At the WC level, TiVMo2N4(11-20) (P-6m2) (5.6 Å slab) shows a DOS within ~0.2 eV of E_F of 0.666 states/eV per atom.
According to HSE06, BaIr2B2(101) (I4/mmm) (7.4 Å slab) has a calculated energy band gap of 0.0 eV.